Calculated properties

crystal	symmetry	case	method	remark	result
BiB3S6	#205	-	HSE06 hybrid DFT	-	theoretical VBM–CBM gap 2.1 eV
KTaW2Te3	P21/m	-	r2SCAN+rVV10	-	D_calc 8.51 g/cm³; energy relative to competing phases 69 meV/atom; cohesive energy 5.22 eV per atom; DOS at E_F 0.39 per eV per atom
Yb4Zr3TiO12	#2	-	r2SCAN meta-GGA	-	theoretical VBM–CBM gap 0.0 eV
PtAg2	#194	-	r2SCAN meta-GGA	-	G 48 GPa; tensile modulus 130 GPa
Be3ReO2(OH)N2	#6	gap: HSE06, wavelength: 589, thickness: 500	r2SCAN+rVV10 with independent particles and HSE06's gap, where absorption reaches 1 per μm	by direct transitions alone, 1.08 eV above the indirect gap	optical absorption edge taken at α = 1 μm⁻¹ 3.09 eV
Ba2ZrSe4	#138	-	r2SCAN meta-GGA	-	ΔE_f -2.0 eV per atom
VNiB	#62	-	r2SCAN, for its lowest face	-	E_surf 3.03 J/m^2; Φ 4.87 eV
TiNb3Re2B4	#63	-	r2SCAN meta-GGA	-	ΔE_f -0.8 eV per atom
Co15IrPt56	#162	-	r2SCAN meta-GGA	-	highest magnetic moment on any atom 2.32 Bohr magnetons; μ_0M_s 0.54 T; abs((N_↑ − N_↓)/(N_↑ + N_↓)) at E_F 9 %; energy gain of the FM state over the most stable alternative spin configuration 9 meV per magnetic atom
Ba3O(O2)2	#107	-	r2SCAN meta-GGA	-	magnetization M 0.0 μB per atom
La2Pt6Si	#166	(10-11) face	DFT-LDA	-	electron work function 4.0 eV
Ba10(O2)(PO4)6	#147	-	r2SCAN meta-GGA	-	ΔE_f -3.1 eV per atom
ZnCrP2S6	P21	-	r2SCAN+rVV10	-	highest magnetic moment on any atom 3.37 Bohr magnetons; μ_0M_s 0.00 T; energy gain of the FM state over the most stable alternative spin configuration -4.8 meV per magnetic atom
Pb2Si15O32	#1	-	derived from HSE06, and from the study of self-trapping (r2SCAN, with the carrier's self-interaction removed)	-	theoretical bandgap minus the depth of the self-trapped hole (STH) level 2.99 eV
K3Ti2ON3	#62	-	r2SCAN meta-GGA	-	magnetization M 0.0 μB per atom
Mn6TiO8	#225	(311) face	r2SCAN meta-GGA	may be polar	E_surf 1.1 J/m^2